CO₂ on α-quartz SiO₂(0001) with 9.7 geminal silanols per nm², coverage 0.70 per nm², intact | r2SCAN+rVV10 | E_def(surface): 0.01 eV | ΔE_def of the adsorbate: 0.00 eV | interaction energy (E_int) of the distorted fragments, adsorbate and surface: -0.27 eV | nonlocal dispersion contribution to the adsorption energy: -0.12 eV | adsorption-induced change in zero-point energy: 0.02 eV | maximum adsorbate vibrational wavenumber (harmonic approximation): 2412 cm^-1